Ag1 Ir1 Ru2 (space group No. 47) by r2SCAN meta-GGA => near-Fermi-level density of states (DOS, window half-width ≈ 0.2 eV) 1.077 states/eV per atom, ⟨v<sub>F</sub>⟩ 3.671 10⁵ m/s
Hf1 Se2 Sn1 Te2 (space group No. 164) by rev-vdW-DF2 => minimum optical phonon frequency ω<sub>min</sub> at the Γ point (imaginary modes negative) 19.93 cm⁻¹